Computed values

cubic NbTaBa2O6 (Fm-3m, #225) | DFT-r2SCAN | magnitude of m_s(Nb) with SOC: 0.27 μB